First-principles data

| crystal | space group | functional | result |
|---|---|---|---|
| C19H13Br2N3O2 | #15 | r²SCAN+rVV10 | Br NQCC (absolute value) 545 MHz; highest-frequency Br NQR line 273 MHz |
| CrGeON | Pmc21 | DFT-r2SCAN | Ge NQCC (absolute value) 67.2 MHz; highest-frequency Ge NQR line 11.2 MHz; main component Vzz of the EFG tensor at O -7.93 ×10²¹ V/m²; EFG asymmetry parameter η at the O site 1; O NQCC (absolute value) 4.91 MHz; highest-frequency O NQR line 1.30 MHz |
| TiTaC (titanium tantalum carbide) | #12 | DFT-r2SCAN | Ta NQCC (absolute value) 788 MHz; highest-frequency Ta NQR line 167 MHz; main component Vzz of the EFG tensor at C -0.37 ×10²¹ V/m²; EFG asymmetry parameter η at the C site 0.94 |
| LiMoBr6 (lithium molybdenum bromide) | #12 | r²SCAN+U+rVV10 | Mo NQCC (absolute value) 5.40 MHz; highest-frequency Mo NQR line 1.62 MHz |
| SrMg2ZnIn4 | R-3m | DFT-r2SCAN | Mg NQCC (absolute value) 3.35 MHz; highest-frequency Mg NQR line 1.00 MHz; main component Vzz of the EFG tensor at Zn -3.43 ×10²¹ V/m²; EFG asymmetry parameter η at the Zn site 0.00; Zn NQCC (absolute value) 10.1 MHz; highest-frequency Zn NQR line 3.04 MHz |
| Ag2PO4 | #70 | DFT-r2SCAN | O NQCC (absolute value) 4.72 MHz; highest-frequency O NQR line 1.27 MHz |
| ZnInSb | Pnma | r²SCAN+rVV10 | In NQCC (absolute value) 80.7 MHz; highest-frequency In NQR line 13.0 MHz; main component Vzz of the EFG tensor at Sb 4.11 ×10²¹ V/m²; EFG asymmetry parameter η at the Sb site 0.23; Sb NQCC (absolute value) 54.0 MHz; highest-frequency Sb NQR line 16.0 MHz |
| NbPdB (niobium palladium boride) | #63 | DFT-r2SCAN | Pd NQCC (absolute value) 29.8 MHz; highest-frequency Pd NQR line 8.24 MHz; main component Vzz of the EFG tensor at B -0.13 ×10²¹ V/m²; EFG asymmetry parameter η at the B site 0.91; B NQCC (absolute value) 0.130 MHz; highest-frequency B NQR line 0.074 MHz |